Simulation summary

Formula & System & Theory & Remark & Result \\
\hline
amorphous oxide with a metal composition of In:Ga:Zn = 4:2:3 & Zn atom (bonded to 4 O and 1 H; to 4 O without the defect; 1.82 Å from the defect) at interstitial H (charge -1; as H on metal; nearest metals In at 1.8 Å, Zn at 1.8 Å, Ga at 2.8 Å, In at 2.9 Å and Zn at 3.0 Å) & HSE06 on r2SCAN geometries & such values missed their lab check; a learned potential made the glass; usually not the lowest form at this charge & ⁶⁷Zn C_Q 20.9 MHz \\
amorphous indium zinc oxide with an atomic In:Zn ratio of 1:3 & Zn atom (bonded to 4 O at 1.98 to 2.03 Å), defect-free, quenched sample 2 & LAK on r2SCAN geometries & such values missed their lab check; a learned potential made the glass & ⁶⁷Zn C_Q 16.8 MHz \\
amorphous InGaZnO4 of low density (5.24 g/cm³) & Zn atom (bonded to 4 O; 3.34 Å from the defect) at an O vacancy (charge 0; the missing O was bonded to 2 In and 2 Zn; nearest metals In at 1.5 Å, Zn at 2.3 Å, In at 2.3 Å, Zn at 3.3 Å and Ga at 3.4 Å) & r²SCAN & such values missed their lab check; a learned potential made the glass; the sign means little, as η is near 1 & ⁶⁷Zn C_Q -28.9 MHz; asymmetry parameter η of the electric field gradient tensor 0.94 \\
amorphous In-Ga-Zn oxide (In:Ga:Zn = 3:1:2) & Zn atom (bonded to 4 O; 2.28 Å from the defect) at interstitial H (charge -1; as a hydroxyl; nearest metals Zn at 2.3 Å, Ga at 2.4 Å, Zn at 2.7 Å, In at 2.8 Å and Ga at 2.8 Å) & r²SCAN & such values missed their lab check; a learned potential made the glass; it may ionize in a larger cell; metals trap two of the electrons, and in HSE06 such forms are almost never as stable as charge +1; includes a lasting rearrangement of the glass & ⁶⁷Zn C_Q -21.2 MHz; asymmetry parameter η of the electric field gradient tensor 0.23 \\
amorphous indium zinc oxide with an atomic In:Zn ratio of 1:1 & Zn atom (neighbours O at 1.89, 1.91, 2.16 and 2.36 Å; H at 1.88 Å; nearest metal In at 3.17 Å; 1.86 Å from the defect) at an O vacancy holding one H (charge +1; as H on metal; the missing O was bonded to 1 In and 3 Zn; nearest metals Zn at 1.9 Å, In at 1.9 Å, Zn at 2.1 Å, Zn at 2.6 Å and Zn at 3.3 Å) & r²SCAN & such values missed their lab check; a learned potential made the glass & ⁶⁷Zn C_Q -31.6 MHz; asymmetry parameter η of the electric field gradient tensor 0.49 \\
amorphous In-Ga-Zn oxide (In:Ga:Zn = 1:1:2) & Zn atom (bonded to 3 O; to 4 O without the defect; 1.82 Å from the defect) at an O vacancy (charge 0; the missing O was bonded to 3 In and 1 Zn; nearest metals In at 1.8 Å, Zn at 1.8 Å, In at 2.2 Å, In at 2.9 Å and Zn at 3.7 Å) & LAK on r2SCAN geometries & such values missed their lab check; a learned potential made the glass & ⁶⁷Zn C_Q -15.8 MHz \\
amorphous oxide with a metal composition of In:Ga:Zn = 1:3:6 & Zn atom (bonded to 5 O at 1.94 to 2.28 Å), defect-free, quenched sample 2 & r²SCAN & such values missed their lab check; a learned potential made the glass & ⁶⁷Zn C_Q 21.4 MHz; asymmetry parameter η of the electric field gradient tensor 0.14 \\
amorphous In-Ga-Zn oxide (In:Ga:Zn = 1:1:4) & Zn atom (bonded to 4 O at 1.95 to 1.99 Å) (the higher in coupling of 2 such), defect-free, quenched sample 1 & r2SCAN with semicore states & such values missed their lab check; a learned potential made the glass & ⁶⁷Zn C_Q 3.5 MHz \\
amorphous oxide with a metal composition of In:Ga:Zn = 1:3:2 & Zn atom (bonded to 4 O; 3.50 Å from the defect) (the lower in coupling of 2 such) at an O vacancy holding one H (charge -1; as H on metal; the missing O was bonded to 3 Ga; nearest metals Ga at 1.4 Å, In at 2.1 Å, Zn at 2.4 Å, Ga at 3.3 Å and Ga at 3.4 Å) & r²SCAN & such values missed their lab check; a learned potential made the glass; metals trap two of the electrons, and in HSE06 such forms are almost never as stable as charge +1 & ⁶⁷Zn C_Q 14.3 MHz; asymmetry parameter η of the electric field gradient tensor 0.63 \\